Computed values

At the PBE0-D3(BJ) on r2SCAN+rVV10 geometries level, one H2 molecule in amorphous sp²-bonded BN (at one cell's bottleneck, in a ring of 8 B and 8 N atoms, centred 2.03 Å from the nearest atom of the undisturbed glass, closest contact H to B 2.16 Å) (remark: not checked against measurements; the glass is a bond-switching model; for the intact gas, which may also react with the glass) shows a permeation barrier (highest point on the lowest-barrier path through the glass, relative to the free gas) of 0.43 eV and a diffusion energy barrier ΔE_diff (top of the easiest pathway through the glass, with the lowest-energy site as zero) of 0.57 eV. According to HSE, the Zr_Mo defect in 2H-MoTe₂ has a Zr–Te nearest-neighbour bond length for charge 0 of 2.81 Å, a zirconium displacement from the lattice site in the 0 charge state of 0.04 Å, a Zr–Te nearest-neighbour bond length for charge -1 of 2.81 Å and a zirconium displacement from the lattice site in the -1 charge state of 0.05 Å. At the r²SCAN level, vacancy-assisted Ti migration in Re (P6₃/mmc, No. 194) (on Re's site, paired with a vacancy of Re) shows a QTAIM (Bader) net atomic charge of Ti at the saddle point of 1.35 e, a Ti magnetic moment at the saddle point of 0.0 μ_B, a saddle-point relaxation volume of -1.9 Å^3 and a minimum Ti-Re distance at the transition state of 2.56 Å. According to rev-vdW-DF2, WO on W(110) has a shortest W-W bond length at the adsorbate/surface interface of 2.53 Å, a d(O_ads–W_surf), shortest of 2.02 Å and a tungsten–oxygen bond length in the adsorbate of 1.84 Å.